Formula & Space group & System & Method & Result \\
\hline
CuAlOSe & P4/nmm, #129 & - & r2SCAN & energy width of the hyperbolic regime 0.11 eV; chroma C* 4; color coordinate L* 68; color coordinate a* 1; b* color value (+ yellow, − blue) -4; lowest plasma energy ħω_p over all polarisations 0.99 eV \\
Ta2OsC3 & P-62m & - & a learned potential, harmonic, on a structure that the potential relaxed and DFT didn't & MLIP-predicted lowest ω_opt(Γ) (< 0 if imaginary) 135 cm⁻¹; maximum phonon frequency at Γ from a machine-learned interatomic potential (no NAC) 768 cm⁻¹; lowest phonon frequency at cell-doubling wavevectors from a machine-learning potential (negative if imaginary) 31 cm⁻¹; wavenumber of the largest imaginary mode from a machine-learned force field (written as negative, 0 if absent) 0 cm⁻¹; maximum phonon frequency (machine-learning potential) 778 cm⁻¹; ⟨ωph⟩ (ML potential) 408 cm⁻¹ \\
CsKIn2Sb8 & C2, #5 & - & r2SCAN+rVV10 & V/N 38.1 Å³/atom \\
In3AlP4 & P-43m & - & B3LYP & V/N 25.1 Å³/atom \\
W4FeB4 & C2/m & gap: HSE06 & PBEsol, with independent particles & thickness for OD 3 at 193 nm 43 nm; film refractive index at 193 nm 2.15; film k at 193 nm 2.44 \\
Pt2TiO6 & Pnnm, #58 & - & r2SCAN+U & r2SCAN+U BTE 4ph share of heat-carrying phonon scattering at T = 300 K 5.8 %; κL/CLTE ratio at T = 300 K calculated with r2SCAN+U 4.24 MW/m \\
Sn9W4S23 & P3 & - & HSE06 with spin-orbit coupling & Rashba contribution to the spin texture at the conduction band edge (HSE06) 0.00 %; valley splitting Δv of the valence band edge at the HSE06 level 0.000 meV; HSE06 lowest direct band gap minus fundamental band gap, both including spin–orbit coupling 0.39 eV \\
MnCo3Al2 & P4/mmm, #123 & - & r2SCAN & V/N 11.5 Å³/atom \\
Sr2CeHfO6 & P21/c & temperature: 300 & r2SCAN & lattice thermal conductivity along the most conductive direction at 300 K (r2SCAN) 3.38 W m-1 K-1; isotope-pure κph at T = 300 K, averaged over directions (BTE, r2SCAN) 3.19 W m-1 K-1; four-phonon contribution to the total scattering rate of heat-carrying phonons at 300 K (BTE, r2SCAN) 12.3 %; MFP below which phonons contribute 50% of κ_lat at 300 K (r²SCAN, BTE) 29.5 nm; a-axis lattice thermal conductivity at 300 K (r2SCAN, phonon BTE) 3.10 W m-1 K-1; lattice contribution to the thermal conductivity along b at 300 K (Boltzmann transport, r2SCAN meta-GGA) 3.08 W m-1 K-1 \\
ScAsS & P3m1, #156 & (0001) surface & r2SCAN & specific surface energy 0.04 J/m2 \\
Cs5ScWO4(BO3)2 & P21 & - & r2SCAN & total magnetic moment per atom 0.00 μB/atom \\
Zr3C2Cl2 & P6_3mc, #186 & - & r2SCAN & D_calc 5.07 g/cm³; E_compound − E_competing phases -14 meV per atom; crystal binding energy relative to isolated atoms 6.51 eV atom⁻¹; total DOS at the Fermi energy 0.19 per eV per atom \\